DFT results

Task: estimate the GGA-PBE result for a neutral Mo-on-W antisite (next to 10 Si) in ordered W0.75Mo0.25Ge0.25Si1.75 [Amm2] (supercell size: 24 atoms, reference: pure elements).
Answer: E_f -0.5 eV

Q: What does LDA give for the (100) facet of indium gallium antimonide (InGa2Sb3) [I-4m2] (thickness t = 6.6 Å)?
A: The electron affinity is 4.6 eV.

Q: What does MS2 give for the (11-20) surface of Ga2AlAs3 [P3m1] (8.1 Å film)?
A: The E_vac − E_VBM is 5.3 eV.

Q: What does r2SCAN+D4 give for a neutral N vacancy in rock-salt InN [Fm-3m] (32-atom cell, N-rich)?
A: The E_f is 2.3 eV.

Task: estimate the r2SCAN+rVV10 result for a sheet of α-PbO [P4/nmm] (3 layers).
Answer: electron affinity 2.4 eV

Q: What does r²SCAN give for InAlN2 [P3m1]?
A: The maximum zone-centre phonon frequency ω_max of the modelled cell is 726.4 cm⁻¹.

Q: What does optB88-vdW give for Mn on a lattice site in fcc Cu (site fraction 1/27)?
A: The near-Fermi-level density of states (DOS, window half-width ≈ 0.4 eV) is 0.337 states/eV per atom, the electron spin polarization in an energy window around EF is -19.63 %, the total magnetization of the cell is 3.352 Bohr magnetons and the largest atomic spin magnetic moment is 3.389 Bohr magnetons.

Q: What does SCAN give for Ni on the Al site (next to 1 As and 3 Sb) in ordered AlAs0.5Sb0.5 [R3m] (site fraction 1/14)?
A: The computed occupied-unoccupied gap is 0.000 eV.

Q: What does LDA give for an atomically thin sheet of S2 Se2 Ta1 Zr1 [Pm] (2 ML) (remark: doubtful)?
A: The near-Fermi-level density of states (DOS, window half-width ≈ 0.2 eV) is 0.417 states/eV per atom.

Task: estimate the GGA-PBE result for MnFeNi intermetallic [P3m1] (remark: doubtful: it includes the strain energy of another functional's geometry).
Answer: enthalpy of formation 0.1 eV atom⁻¹

Task: estimate the GGA-PBEsol result for the (110) surface of AuAlGa [F-43m] (10.6 Å film).
Answer: mean nearest-neighbour distance 2.592 angstrom, film thickness (nucleus to nucleus) 8.822 angstrom and minimum atomic pair distance r_min 2.560 angstrom

Task: estimate the GGA-PBE result for the (001) facet of iridium cobalt silicide (IrCoSi2) [P21] (thickness t = 9.3 Å).
Answer: surface formation energy 1.5 J m⁻²